rhombohedral BaSb2B2O7 (R32) by r2SCAN meta-GGA => nearest neighbours (B–O) 1.46 Å, nearest neighbours (Sb–O) 1.95 Å, nearest neighbours (Ba–O) 2.82 Å
BiIBr4 (C2/c) by r²SCAN+rVV10 => energy above hull 50 meV/atom, cohesive energy 2.17 eV/atom, density 4.67 g/cm³, formation energy with spin-orbit coupling -0.455 eV/atom
triclinic C16H32In2N4 (P-1) by r²SCAN+rVV10 => mean Bader charge (N) -1.31 e, mean Bader charge (H) -0.04 e, mean Bader charge (In) 1.10 e, mean Bader charge (C) 0.27 e
orthorhombic Zr3NiPt2ZnAl2 (Amm2) by r2SCAN meta-GGA => mean Bader charge (Zr) 1.70 e, mean Bader charge (Ni) -2.35 e, mean Bader charge (Pt) -2.61 e, mean Bader charge (Zn) -0.21 e, mean Bader charge (Al) 1.35 e
rhombohedral LaAg3Cl6 (R-3) by r²SCAN+rVV10 => distance to the next valence band 0.00 eV
triclinic NH4Ge3O4(BO4) (P-1) by r2SCAN meta-GGA => electron density of states mass 0.50 m_e, effective density of conduction states at 300 K 8.8e+18 per cm³, distance to the next conduction band 1.94 eV, hole mass 24 m_e, hole density of states mass 16 m_e, effective density of valence states at 300 K 1.6e+21 per cm³
monoclinic Fe2SnSb2 (C2/c) by r2SCAN meta-GGA => formation energy 0.17 eV/atom
rhombohedral Mg3Co7B2 (R-3m) by r2SCAN meta-GGA => states at the Fermi level per eV per atom of its element (Co 3d) 0.48, states at the Fermi level per eV per atom of its element (B 2p) 0.069